{"formula": "GdKS2", "sg": "#166", "case": "(11-20) surface, film thickness 4.0 Å", "xc": "HSE06", "remark": "doubtful: it includes the strain energy of another functional's geometry", "γ_surf [J m⁻²]": 0.6}